Simulation summary

When monoclinic CdPbHg6Se8 [Pm] is calculated with DFT (PBEsol), the mixing enthalpy with respect to Pmn21 CdHg3Se4 and Pmn21 PbHg3Se4 is 4.518 meV atom⁻¹.